DFT results

Compound, Space group, Case, Functional, Remark, Result, measured
BaMg₂SeS₂, "Immm, #71", -3% axial strain in the [001] direction, r2SCAN meta-GGA, -, lowest optical phonon at the zone centre (negative if imaginary) 52.79 cm⁻¹; mean electronic relative permittivity 4.842; long-wavelength refractive index (mean over directions) 2.200, -
ZrSiC₂, "P3m1, #156", under 10 GPa pressure, DFT (PBEsol), without LO-TO splitting, top optical phonon 813 cm⁻¹, -
InGaAsP, "P4̄m2, #115", "uniaxial strain ∥ [001]: +1.5%, transverse dimensions constant", HSE06 hybrid DFT, -, "calculated smallest direct gap 1.044 eV; energy relative to the unstrained cell 1.854 meV/atom; uniaxial stress, positive in tension 1.623 GPa", -
Ba3Ti2S6, I4/mmm, -1% biaxial strain in the (001) plane, HSE06 hybrid DFT, "doubtful: the run may have ended in a false, metastable or unconverged electronic or spin state", density of states within about 0.4 eV of the Fermi level 0.455 states/eV per atom; spin polarisation near the Fermi level 39.86 %; largest spin moment on one atom 0.222 μB, -
Pd₂Si, "R3̄m, #166", -, r2SCAN meta-GGA, -, density 8.999 g/cm³; mean distance to the nearest neighbour 2.446 Å; lattice constant a 4.020 Å; lattice constant c 19.06 Å; shortest distance from Pd to another atom 2.433 Å, "Pd2Si (Fe2P type, P-62m): density 9.589 g/cm³ (X-ray density)"
K₂SeCl₄, "I4/mmm, #139", -, HSE06 hybrid DFT, -, calculated band gap 3.4 eV, -
LiO, P-62m, +3% uniaxial strain along [1-100], DFT (PBEsol), -, lowest optical phonon at the zone centre (negative if imaginary) 100.6 cm⁻¹; mean lattice thermal conductivity at 300 K 5.584 W/(m K); lattice thermal conductivity across the c axis at 300 K 4.774 W/(m K); lattice thermal conductivity along the c axis at 300 K 7.206 W/(m K); mean lattice thermal conductivity at 300 K with a single isotope of each element 5.602 W/(m K), -
YCo₂Ge₂, "I4/mmm, #139", "(001) in-plane biaxial strain of +3%, no out-of-plane cell relaxation", r2SCAN meta-GGA, -, mean distance to the nearest neighbour 2.509 Å; shortest distance from Ge to its first shell of neighbours 2.349 Å; longest distance from Ge to its first shell of neighbours 2.645 Å, -